{"formula": "MgZnSiO4", "sg": "P4122", "case": "interstitial Au", "xc": "r²SCAN, against HSE06's band edges", "min(ET − EV, EC − ET) for the deepest defect level [eV]": 0.98}
{"formula": "orthorhombic WTcIr2", "sg": "Cmcm, orthorhombic", "xc": "r2SCAN meta-GGA", "formation enthalpy [eV per atom]": -0.38}
{"formula": "orthorhombic La2ThScNi4", "sg": "Pmm2, orthorhombic", "xc": "r2SCAN meta-GGA", "mean atomic volume [Å³/atom]": 21.0}
{"formula": "tetragonal TaMnNi2Pt4", "sg": "I4/mmm, tetragonal", "xc": "r2SCAN meta-GGA", "mean atomic volume [Å³/atom]": 14.2}
{"formula": "thenardite (Na2SO4)", "sg": "Fddd, orthorhombic", "case": "(111) surface", "xc": "r²SCAN+rVV10", "remark": "about 2.1 eV more on a face of like energy", "ionization potential (semilocal DFT) [eV]": 5.38, "semilocal EA [eV]": -0.60}
{"formula": "orthorhombic Y2ThNi2(001) surface", "sg": "Immm, orthorhombic", "case": "treated as non-magnetic", "xc": "r2SCAN meta-GGA", "surface formation energy [J/m2]": 1.15}
{"formula": "monoclinic Nd11As11Se10", "sg": "C2/m, monoclinic", "xc": "r²SCAN+rVV10", "remark": "4f moments left out", "magnetic moment [μB/atom]": 0.00}
{"formula": "Zr2As", "sg": "I4/mmm", "case": "(112) surface", "xc": "r²SCAN+rVV10", "surface formation energy [J/m2]": 1.61}